Simulation summary

crystal	space group	case	method	remark	energy relative to the FM-initialized state [meV per Mn atom]
MnTcF6	Fm-3m	no spin	DFT-r2SCAN	-	4650
Zr2PdMn3Al2	P3m1	nonmagnetic calculation	MS0	doubtful: it includes the strain energy of another functional's geometry	522.0
Cd4MnS4Se	I-4	no spin	DFT-PBEsol	-	1926
Mn2Ga2S5	P-3m1	nonmagnetic calculation	vdW-DF-C09	doubtful: it includes the strain energy of another functional's geometry	481.4
Mg2MnWO6	P2_1/c	nonmagnetic calculation	PBEsol+SOC	doubtful: it includes the strain energy of another functional's geometry	265.5
SrMnO3	R-3c	nonmagnetic calculation	r2SCAN+SOC	doubtful: it includes the strain energy of another functional's geometry	1724
Mn6Bi2P	P-62m	spins alternating (0001) planes	DFT-r2SCAN	doubtful	34.02
Mn2HfTeO8	Cmmm	nonmagnetic calculation	DFT-PBEsol	-	1033
Hf3Zr2MnGaSb2	Amm2	alternating spin-up and spin-down (001) planes	MS1	doubtful: it includes the strain energy of another functional's geometry	-9.22
Mn5Pt4Au	P4/mmm	nonmagnetic calculation	DFT-HSE06	doubtful: it includes the strain energy of another functional's geometry	3614
Rb2MgMnF6	Fm-3m	alternating spin-up and spin-down (111) planes	r2SCAN-L	doubtful: it includes the strain energy of another functional's geometry	-3.68
La3MnAlS7	P63	spins alternating (0001) planes	PBEsol+SOC	doubtful: it includes the strain energy of another functional's geometry	-187.1